Computed values

alpha-Al<sub>2</sub>O<sub>3</sub>, Y replacing Al (YAl), q = 0 / r²SCAN (remark: such values missed their lab check, which had only other elements) / initial-state ΔE<sub>B</sub>(Al 2p), defective minus perfect crystal, for a single atom 2.9 Å from the defect centre (lower signed value of 2 site types there): -0.10 eV / mean Al 2p BE shift vs. defect-free bulk in the initial-state approximation (3 atoms 2.9 Å from the defect centre, higher-valued of 2 groups at this distance): 0.00 eV